rupture of the W–N bond of WO2(OH)-NHWO2OH (a molecular model of the oxidised surface of tungsten nitride) by the OH⁻ anion in water, 3 additional explicit water molecules, 1 M etchant, hydrolysis by ωB97M-V/SMD//B3LYP-D4 (remark: this method missed its lab check; includes the metal's uptake of water; the metal may hold too few waters; forms with a further bridge, which can be much lower, were left out) → Gibbs energy of the reactant complex relative to the separated reactants (25 °C) -117.8 kJ/mol, Gibbs energy of the transition state relative to the separated reactants (W-N breaks, 25 °C) -103.3 kJ/mol, Gibbs energy of the product complex relative to the separated reactants (25 °C) -180.3 kJ/mol